DFT results

Calculations on the zirconium vanadium selenide ZrVSe4 (space group Pc) (+1.6% biaxial strain in the (001) plane) with HSEsol yield a largest spin moment on one atom of 1.759 μB.

Calculations on the yttrium scandium gallium nitride YSc2Ga3N6 (space group C2/m) with GGA-PBEsol yield a density of 5.804 g/cm³, a mean distance to the nearest neighbour of 2.084 Å, a lattice constant a of 10.06 Å, a lattice constant b of 4.489 Å, a lattice constant c of 6.334 Å and a β of the conventional cell of 109.1 °.

With GGA-PBEsol, we obtain for the vanadium tantalum molybdenum carbide VTaMoC3 (space group P3m1) a density of 10.08 g/cm³, a mean distance to the nearest neighbour of 2.139 Å, a lattice constant a of 3.053 Å, a lattice constant c of 7.427 Å and a mean distance from the Mo site to its 6 nearest neighbours of 2.169 Å.

With GGA-PBE, we obtain for the nickel oxide NiO (space group Fm-3m) (remark: not the ground state) a net moment of 0.97 μB/atom.

With HSE, we obtain for the aluminum indium nitride AlInN2 (space group P3m1) (on the lattice of AlGaN2) a computed smallest direct gap of 2.801 eV. In the lab, Al0.5In0.5N (alloy, wurtzite, P63mc) shows an optical gap of 2.56 eV (film, sputtered on sapphire, degenerate n-type 10^20-10^21 cm-3, Burstein-Moss shifted).

With GFN1-xTB (tight binding), we obtain for the indium gallium aluminum nitride In2Ga3AlN6 (space group Cm) (+1.5% biaxial strain in the (100) plane, other dimensions held) an energy relative to the unstrained cell of 4.024 meV/atom and a mean in-plane stress, positive in tension of 2.935 GPa.

With GGA-PBEsol, we obtain for the lutetium aluminum nitride LuAlN2 (space group P4/mmm) a bulk modulus of 209 GPa.

With GGA-PBEsol, we obtain for the indium gallium aluminum phosphide InGa2Al3P6 (space group Cm) (on the lattice of InGa2Al3As6) a hole mass (harmonic mean over directions) of 0.217 m_e.